| crystal | symmetry | case | theory | remark | substitution energy [eV] |
|---|---|---|---|---|---|
| hexagonal yttrium indate | P6₃cm, hexagonal | nickel at the indium position, 1 in 6 | PBEsol | doubtful | 2.9 |
| CuSr₂O₂ClBr | I4mm, tetragonal | potassium at the strontium position (site 1 of 2), 1 in 10 | HSE06 | - | 3.4 |
| Na₂MnSiO₄ (sodium manganese orthosilicate) | Pc, monoclinic | lithium at the sodium position (site 1 of 2), 1 in 8 | HSE06 | doubtful: it includes the strain energy of another functional's geometry | -0.3 |
| W₄Nb₅ | I4/mmm, tetragonal | zirconium at the niobium position (8-fold site), 1 in 15 | SevenNet-l3i5 (machine-learned potential) | - | 0.5 |